Computed values

TiTaO4 [Pmn21], +2% biaxial strain in the (100) plane by LAK → magnetic moment 0.07 μB per atom